Simulation summary

hexagonal SrPdO<sub>3</sub> in #182 by HSE06 → formation energy -1.49 eV per atom
Sc2ZrInN in P4/mmm by r2SCAN → a-axis length 4.452 Å, cell length c 4.502 Å, theoretical density 5.768 g cm⁻³, average nearest-neighbour interatomic distance 2.415 Å, average distance between N and its 6 nearest neighbours 2.234 Å
Ga3AlAsSb3 in Pmm2 by rSCAN → theoretical E<sub>gap</sub> 0.52 eV
orthorhombic PbCdTe<sub>2</sub> in #26 by PET-OMat-S (machine-learned potential) → formation energy -0.35 eV per atom
orthorhombic Lu<sub>3</sub>InGaN<sub>5</sub> in #44 by r2SCAN → highest phonon frequency at q = 0 for the cell used in the calculation 623.0 1/cm
W2TiMoSe8 in Pmm2 by LDA → mean density of states in a window of roughly ±0.4 eV centred on E<sub>F</sub> 0.359 states/eV per atom
tetragonal RhAg<sub>4</sub> in #87, under uniaxial strain of +1.2% in the [001] direction by BLYP → mean density of states in a window of roughly ±0.2 eV centred on E<sub>F</sub> 0.512 states/eV per atom, E<sub>strain</sub> 0.373 meV per atom, σ (uniaxial, tension positive) 0.551 GPa
CsRbNaIrCl6 in F-43m by PBEsol → isotropic aggregate V<sub>S</sub> 1.745 km/s, elastic Debye temperature θ<sub>D</sub> 195.1 K